When RhSbS4 in C2/m (evaluated at temperature T = 300 K) is calculated with r²SCAN+rVV10, the median group speed of heat-carrying modes in the direction of poorest heat conduction is 1.5 km s⁻¹ and the median relaxation time of heat-carrying phonons along the lowest-κ direction is 87 ps.
We ran r²SCAN on BeSiAsP in I212121 and found that its root mean square displacement (RMSD) of As along the crystallographic a axis at 298 K is 0.072 angstrom, its √⟨u_b²⟩ of As at 298 K is 0.073 angstrom, its rms vibrational amplitude of arsenic in the c direction at 298 K is 0.073 angstrom, its root mean square displacement (RMSD) of P along the crystallographic a axis at 298 K is 0.074 angstrom, its √⟨u_b²⟩ of P at 298 K is 0.074 angstrom and its rms vibrational amplitude of phosphorus in the c direction at 298 K is 0.074 angstrom.